Simulation summary

- gas-phase protolysis CoCp2 + HCl → CoCpCl + CpH: PBE0-D3(BJ)//ωB97X-D3(BJ) (remark: the same calculation in ωB97M-V missed its lab check on transition metals' reaction enthalpies) molar reaction enthalpy ΔrH at T = 298 K -5.6 kJ/mol
- the reaction Mo(PF3)6(g) + 6 H2O2(g) → Mo(s) + 6 POF3(g) + 6 H2O(g): optB88-vdW//rev-vdW-DF2 (remark: this method missed its lab check, putting depositions too far uphill) reaction energy without zero-point or thermal corrections -19.48 eV, free energy of reaction, ΔGr, at 200 °C and a partial pressure of 1 bar for each gas -22.96 eV, free energy of reaction, ΔGr, at 300 °C and a partial pressure of 1 bar for each gas -23.64 eV, free energy of reaction, ΔGr, at 400 °C and a partial pressure of 1 bar for each gas -24.28 eV
- bare Ge(100), with buckled dimers (p(2×2)), O atom (bonded to H and C) of intact adsorbed HCOOH, coverage 0.78 per nm²: HSE06 ΔSCF on r2SCAN+rVV10 geometries (remark: less sure, as electrons probably drifted into a level that the hole pulls down) O 1s XPS peak position on a binding-energy scale zeroed at the adsorbate-free surface's vacuum level and calibrated with one measured line 538.98 eV
- monoclinic HfO2 (No. 14), vacancy–C defect pair (V_O–C_O), charge +1, spin 1/2, on the O site with 4 Hf at a mean 2.20 Å and the O site with 3 Hf at a mean 2.08 Å, about C1 symmetry, nucleus: O with 4 Hf at 2.13 to 2.31 Å, 2.65 Å from the atom with the most spin: DD-PBE0 on HSE06 geometries (remark: this charge is never the stable one; the sign means little, as η is near 1) CQ(¹⁷O) -0.93 MHz
- C6* (ring) → C6* (chain) on Ru(0001), chain-C6: a chain of bare carbon atoms, ring-C6: a ring of bare carbon atoms: RPBE//rev-vdW-DF2 (remark: not checked against measurements) reaction energy at infinite separation of the adsorbed species -0.53 eV
- bare W(110) surface, HfCl4 adsorbed on a full inhibitor layer of diethyl disulfide (bound by Et2S2 → 2 C2H5S*; 2.7 per nm²), less one molecule per cell,, lateral cell area 1.48 nm², under 10 Pa of gas: transition-state theory on rev-vdW-DF2//r2SCAN+rVV10 (remark: not checked against measurements; it binds more strongly between the inhibitors; with estimated vibrations) lg θeq for molecular adsorption at 250 °C, with no reactions considered -8.6
- H-covered Si(111) surface, apart from the reacting sites, reaction PH3(g) → PH2* + H* (dissociative adsorption) at two neighbouring top atoms (bare Si and bare Si), in-plane supercell area 1.15 nm²: HSE06-D3(BJ)//r2SCAN+rVV10 (remark: not checked against measurements) adsorption energy before reaction, E(adsorbed) − E(separated) -1.19 eV, reaction energy with the separated reactants as the zero of energy, to the product -2.72 eV
- dissociative ionization of gaseous TaHCl3 into TaHCl2 + Cl⁺ + 2 e⁻ by electron impact: CCSD(T)//ωB97X-D3(BJ) (remark: not checked against measurements) minimum energy thermochemically required for the reaction at 0 K 17.43 eV